First-principles data

ordered Sn<sub>0.4</sub>Si<sub>0.1</sub>Ge<sub>0.5</sub> (space group #44) (+3% biaxial strain in the (001) plane) was studied in r2SCAN+D3(BJ)-ATM, where its theoretical E<sub>gap</sub> equals 0.00 eV.
ordered MgS<sub>0.6</sub>Se<sub>0.4</sub> (space group #160) was studied in PBEsol, where its theoretical E<sub>gap</sub> equals 2.55 eV.
Within PBE0+D3(BJ)-ATM, HfPdSi (space group #62) (at 10 GPa) is found to have a theoretical E<sub>gap</sub> of 0.00 eV.
When ScYO3 (phase not stated) is measured, the band gap is 5.8 eV (film, co-sputtered on Ge). Within LDA, ScYO3 (space group R3c) (on the lattice of ScBiO3) is found to have a theoretical E<sub>gap</sub> of 4.01 eV.
When unstrained SnO2 (P42/mnm) is measured, the band gap is 3.6 eV (bulk). Within PBE0@PBE, tin dioxide (space group #5) (+2% biaxial strain in the (001) plane) is found to have a theoretical E<sub>gap</sub> of 4.68 eV.
When CdSe (F-43m) is measured, the band gap is 1.7 eV (sphalerite, 300 K, direct). Within GW (G₀W₀@PBE), zinc-blende cadmium selenide is found to have a theoretical E<sub>gap</sub> of 1.13 eV.
Experimentally, BaTiO3 (Pm-3m) has a band gap of 3.41 eV (thermal gap from high-temperature equilibrium conductivity (above 600 C), conductivity minimum vs PO2). cubic BaTiO3 (space group Pm-3m) was studied in HSE06, where its theoretical E<sub>gap</sub> equals 3.19 eV.
Within PBE, Cs<sub>2</sub>LaTa<sub>2</sub>O<sub>8</sub> (space group #123) (+1.6% uniaxial strain along [100], other dimensions held) is found to have a theoretical E<sub>gap</sub> of 0.00 eV.
A nanosheet of tungsten disulfide (+2% biaxial strain in its plane) was studied in PBEsol+SOC, where its theoretical E<sub>gap</sub> equals 0.00 eV.
ordered CdS<sub>0.75</sub>Se<sub>0.25</sub> (space group #156) was studied in GW (G₀W₀@PBEsol), where its theoretical E<sub>gap</sub> equals 1.41 eV.
Within AM05, Nb<sub>4</sub>N (space group #221) is found to have a theoretical E<sub>gap</sub> of 0.00 eV.
In experiments on MgSe (zinc blende, F-43m), the band gap is 4.05 eV (300 K). B4 magnesium selenide was studied in PBE0@PBE, where its theoretical E<sub>gap</sub> equals 4.27 eV.